Computed values

| Crystal | Space group | Case | Theory | Remark | Result | lab value |
|---|---|---|---|---|---|---|
| WMoCo3Ni3 | P-6m2 | periodic 1/1 multilayer | PBE | - | heat of formation -0.06 eV/atom | - |
| Cr2Se2Te | - | sheet | r2SCAN+rVV10 | doubtful | CBM depth below vacuum 5.34 eV | - |
| ordered In0.5Al0.5P0.5As0.5 | Pm | - | LDA | - | volume per atom 23.8 A^3/atom | - |
| ScGaInN3 | Pc | 2 + 2 superlattice | PBE | doubtful: the cell isn't fully relaxed | heat of formation -0.65 eV/atom | - |
| marcasite-type OsAs2 | - | - | PBEsol | doubtful | CBM effective mass 0.30 m₀ | - |
| ordered Hf0.5Zr0.5SSe | Pm | - | HSE06 | - | calculated band gap 1.12 eV | - |
| ordered ZnS0.5Te0.25Se0.25 | P-4m2 | periodic 1/1 multilayer | PET-OMat-S (machine-learned potential) | - | heat of formation -0.67 eV/atom | - |
| Ge2N2O | Cmc21 | - | r²SCAN | - | orientationally averaged effective hole mass (harmonic average) 1.488 m₀ | - |
| Fe2NiPtB4 | Pm | periodic 1/1 multilayer | PET-OMat-S (machine-learned potential) | - | G_VRH 100.1 GPa; Hill-averaged Young's modulus 264.6 GPa; highest zone-center phonon frequency of the computed cell 687.1 cm⁻¹; isotropic Poisson ratio (VRH) 0.321; polycrystalline longitudinal sound velocity 6.243 km/s; S-wave velocity of the polycrystalline material 3.203 km/s | - |
| ordered Cd0.5Zn0.5Se0.5Te0.5 | R3m | - | PET-MAD-S 1.6 (machine-learned potential) | - | volume per atom 28.7 A^3/atom | - |
| BiSbTe3 | - | two-dimensional crystal, 2L, parallel orientation, Te eclipsing Te | PBE+D3(BJ) | - | adhesion energy between the two layers 0.237 J/m^2 | - |
| NbMoSe2S2 | Cm | 1 + 1 superlattice | LDA | doubtful: it includes the strain energy of another functional's geometry | heat of formation -0.98 eV/atom | - |
| calcium diantimonide | Cmcm | - | r²SCAN | - | volume per atom 28.8 A^3/atom | - |
| Sc2In2AlGaN6 | Cm | periodic 2/2 multilayer | PBE | - | volume per atom 13.8 A^3/atom | - |
| SbGaSe2S | - | sheet | r2SCAN+rVV10 | doubtful | ionization potential 5.61 eV | - |
| wurtzite aluminum nitride | - | - | PBEsol | - | calculated band gap 3.96 eV | band gap 6.2 eV (wurtzite, 298 K) |